Calculated properties

Formula & Symmetry & Theory & Result \\
\hline
Cs2LiCu3F12 & R-3m & r2SCAN & hole mass (in the ab plane) 17 m_e; hole mass (along c) 16 m_e \\
ordered Ba0.8Ca0.2H2 & R-3m & r2SCAN & hole mass (in the ab plane) 0.57 m_e; hole mass (along c) 1.9 m_e \\
Sr3MnSn2O9 & P-3m1 & r2SCAN+U & hole mass (in the ab plane) 2.0 m_e; hole mass (along c) 2.0 m_e \\
Mn3(AsO4)(OH)4 & Pnma & r2SCAN+U & hole mass (along a) 15 m_e; hole mass (along c) 31 m_e \\
RbNaSrCl4 & P21/m & r2SCAN+rVV10 & hole mass (along b) 0.87 m_e; hole mass (at 16° from [10−1]) 20 m_e; hole mass (at 20° from the normal to the bc plane) 29 m_e \\
RbAuSe2 & P4/mbm & r2SCAN+rVV10 & hole mass (in the ab plane) 2.5 m_e; hole mass (along c) 3.4 m_e \\
NdCdCr2O8 & I-4m2 & r2SCAN+U & hole mass (in the ab plane) 22 m_e; hole mass (along c) 24 m_e \\
C13H18O2S5 & C2/c & r2SCAN+rVV10 & hole mass (along c) 2.6 m_e; hole mass (along b) 10 m_e \\
TaTe2Br6 & P-1 & r2SCAN+rVV10 & hole mass (at 21° from [110]) 1.6 m_e; hole mass (at 14° from the normal to the ab plane) 2.3 m_e; hole mass (at 22° from [1−10]) 5.4 m_e \\
BaSiAs2 & I-42d & r2SCAN+rVV10 & hole mass (in the ab plane) 0.62 m_e; hole mass (along c) 0.24 m_e \\
RbAlBP2O8(OH) & P2_1/c & r2SCAN & hole mass (along c) 2.2 m_e \\
MgAl2O4 & Imma & r2SCAN & hole mass (along a) 0.73 m_e; hole mass (along c) 5.1 m_e; hole mass (along b) 18 m_e \\
BaAg2Nb2O7 & Imm2 & r2SCAN & hole mass (along b) 1.6 m_e; hole mass (along a) 2.4 m_e; hole mass (along c) 8.3 m_e \\
LiCoSe2 & P-3m1 & r2SCAN & hole mass (in the ab plane) 0.83 m_e; hole mass (along c) 0.59 m_e \\
Pb2CrF6 & P-1 & r2SCAN+U & hole mass (at 21° from [10−1]) 30 m_e \\
Rb2SnI2Br2 & I4/mmm & r2SCAN+rVV10 & hole mass (in the ab plane) 0.11 m_e \\
RbAgC2 & P4/mmm & r2SCAN & hole mass (in the ab plane) 3.1 m_e; hole mass (along c) 0.52 m_e \\
Na2GeSiS4 & Pmn2_1 & r2SCAN & hole mass (along a) 0.24 m_e; hole mass (along b) 3.6 m_e; hole mass (along c) 11 m_e \\
InSbS & C2/m & r2SCAN+rVV10 & hole mass (at 2° from the normal to the bc plane) 0.27 m_e; hole mass (at 2° from c) 1.8 m_e; hole mass (along b) 2.8 m_e \\
SrCuF4 & I4/mcm & r2SCAN & hole mass (in the ab plane) 42 m_e \\
KAgFe2Cl8 & P-3m1 & r2SCAN+U+rVV10 & hole mass (in the ab plane) 4.0 m_e \\
RaTiTeO6 & P-31c & r2SCAN & hole mass (in the ab plane) 2.4 m_e; hole mass (along c) 1.2 m_e \\
ordered ZrBr1.5Cl1.5 & Pm & r2SCAN+rVV10 & hole mass (along b) 0.086 m_e; hole mass (at 8° from [101]) 37 m_e \\
Ba2CrSnO6 & I4/mmm & r2SCAN+U & hole mass (in the ab plane) 8.7 m_e; hole mass (along c) 13 m_e \\